{"compound": "rearranged form of bare monoclinic HfO2(001), then modified (O replaced by 2 F: 11.4 per nm²)", "system": "recoil ejection of HfF from the surface, kick along the outward normal to the group HfF as a whole with ligands that it shared with its neighbours, which has 3 Hf-O, 3 Hf-F and 1 F-Hf bonds to the surface and whose Hf lies 1.41 Å below the highest atom, 1.06 nm² cell at 0 K", "method": "DFT (r2SCAN)", "mean length of its Hf-O bonds to the surface (before the kick) [Å]": 2.04, "mean length of its Hf-F bonds to the surface (before the kick) [Å]": 2.14, "length of its F-Hf bond to the surface (before the kick) [Å]": 2.10, "Hf-F bond length within the group (before the kick) [Å]": 2.08, "total Bader charge of the group (before the kick) [e]": 2.00, "Bader charge of the kicked Hf (before the kick) [e]": 2.72}